compound  symmetry  system  theory  remark  energy relative to the Fm-3m order [meV/atom]
ordered W0.5Mo0.5O3  P4/mmm, #123  ordering with P4/mmm symmetry, 67% of pairs unlike  r2SCAN+rVV10  doubtful: it includes the strain energy of another functional's geometry  -0.422
Ba2O6SnZr  P4/mmm, #123  ordering with P4/mmm symmetry, 33% of pairs unlike  HSE03  doubtful: it includes the strain energy of another functional's geometry  15.08
BaCaO6Ti2  P4/mmm, #123  ordering with P4/mmm symmetry, 67% of pairs unlike  PBEsol+U  doubtful: it includes the strain energy of another functional's geometry  -7.284